Computed values

| Compound | Case | Method | Remark | QCC C_Q for In-115 [MHz] |
|---|---|---|---|---|
| amorphous InGaZnO4 | In atom (bonded to 5 O; 3.60 Å from the defect) at an O vacancy holding two H (charge +2; as one H on metal and a hydroxyl; the missing O was bonded to 1 In and 2 Ga; nearest metals Ga at 1.9 Å, Ga at 2.1 Å, In at 2.3 Å, Zn at 2.9 Å and Zn at 3.1 Å) | LAK on r2SCAN geometries | such values missed their lab check, which had only other elements; a learned potential made the glass; includes a lasting rearrangement of the glass | -110 |